First-principles data

methylated a-SiO₂ (SiOCH model) with 2.8 Si-CH₃ and 1.4 OH per nm², reaction Ru(tmm)(CO)3 → Ru(tmm)(CO)2* + CO (Ru(tmm)(CO)3 = tricarbonyl(trimethylenemethane)ruthenium) at a full inhibitor layer of tris(dimethylamino)(methyl)silane (bound by SiMe(NMe2)3 + H* → SiC5H15N2* + C2H7N; 0.7 per nm²), 1.45 nm² cell, gas at 10 Pa
functional: transition-state theory on HSE06-D3(BJ)//r²SCAN+rVV10
remark: not checked against measurements; one patch of a glass that a learned potential made; the slab may have a lower form; with estimated vibrations
log10 of the net rate per site in s⁻¹, ignoring competing reactions (150 °C): -17.0
log10 of the net rate per site in s⁻¹, ignoring competing reactions (250 °C): -13.8
log10 of the net rate per site in s⁻¹, ignoring competing reactions (350 °C): -11.7